First-principles data

According to LDA, a neutral v_Mo center in cubic V₂Mo (#227) (supercell of 24 atoms) has a density of electronic states g(E) within roughly 0.4 eV on either side of the Fermi level of 1.154 states/eV per atom. At the PET-MAD-S 1.6 (machine-learned potential) level, the rhombohedral SrIrCuZn(112̄0) surface (#160) (4.3 Å thick film) shows a surface energy γ of 1.18 J/m2. According to r2SCAN, In3Al2PSb4 (Cm) has an atomic volume of 30.5 Å3/atom. According to GLLB-SC, a sheet of LiH2N (C2/c) (2 layers) has a me* of 0.68 m_e. At the r2SCAN level, Nb4AlC2P (P-6m2) shows a calculated energy band gap of 0.00 eV. According to PET-OMat-S (machine-learned potential), Sc2CdS4 (Fd-3m) has an atomic volume of 22.7 Å3/atom. At the vdW-DF2 level, a B_C center in trigonal FeAg₃C₆N₆ (#162) (1 out of 12) (remark: doubtful: it includes the strain energy of another functional's geometry) shows a substitution energy of 1.40 eV. At the r²SCAN+rVV10 level, the (11-20) surface of BaFeTeO6 (P312) (10.2 Å film) shows an electron affinity χ of 5.68 eV. According to r2SCAN, a Bi_Sb center in tetragonal Sc₄Ge₂Sb (#122) (1 out of 4) has a substitution energy of 0.72 eV. At the rev-vdW-DF2 level, an Au_W center in 2H-WS₂ (#194) (1 out of 8) shows a calculated HOMO-LUMO gap of 0.000 eV. At the HSE06 level, Sc3Pd2Cu (P-3m1) shows a calculated energy band gap of 0.00 eV. According to HSEsol+SOC, the tetragonal NiGe(001) surface (#129) (4.8 Å thick film) has a calculated energy band gap of 0.00 eV. According to PBEsol+DMFT, cubic Nb₂MoCo (#225) has a largest long-lived d-shell local moment in the paramagnetic state of 0.632 μB and a maximum equal-time d-shell moment of 1.732 μB. According to r2SCAN, a neutral V_Si center in a sheet of AlPSiS (supercell of 48 atoms) has a total spin magnetic moment of the cell of 2 μB and a maximum spin magnetic moment on a single atom of 0.199 μB. At the HSE06 level, a neutral Cᵢ center in monoclinic Co₂Pt₂Ni₃ (#12) (supercell of 28 atoms) shows a total spin magnetic moment of the cell of 30 μB and a maximum spin magnetic moment on a single atom of 2.333 μB. According to r²SCAN+SOC, Ta3Nb2W5 (P2/m) (remark: doubtful: it includes the strain energy of another functional's geometry) has a formation energy of -0.05 eV atom⁻¹. At the PBEsol level, the (11-20) surface of Co2AgAl4 (R3m) (4.2 Å film) shows a surface energy γ of 1.55 J/m2. At the PBEsol level, a Ru_Co center (site 1 of 2) in tetragonal Fe₅Co₃ (#123) (1 out of 12) shows a density of electronic states g(E) within roughly 0.4 eV on either side of the Fermi level of 0.731 states/eV per atom, an electron spin polarization in an energy window around EF of -27.24 %, a total spin magnetic moment of the cell of 71.97 μB and a maximum spin magnetic moment on a single atom of 2.738 μB. According to HSE06, a neutral N vacancy (site 4 of 4) in Ga5N4As (R3m) (30-atom cell) has a density of electronic states g(E) within roughly 0.4 eV on either side of the Fermi level of 0.145 states/eV per atom. According to TASK, the tetragonal TiPtAu(110) surface (#107) (9.4 Å thick film) has an electron work function of 4.29 eV. According to HSE12, the tetragonal Cs₂NbSeCl₅(100) surface (#107) (10.9 Å thick film) has an electron affinity χ of 4.06 eV. At the HSE06 level, AgCu2Al2 (P4/mbm) shows a calculated energy band gap of 0.00 eV. At the PBEsol level, the hexagonal LaC₈(101̄1) surface (#191) (6.3 Å thick film) shows a density of electronic states g(E) within roughly 0.2 eV on either side of the Fermi level of 0.169 states/eV per atom. At the HSE06 level, the tetragonal HfTiMoPd(110) surface (#99) (6.8 Å thick film) shows a density of electronic states g(E) within roughly 0.2 eV on either side of the Fermi level of 0.531 states/eV per atom.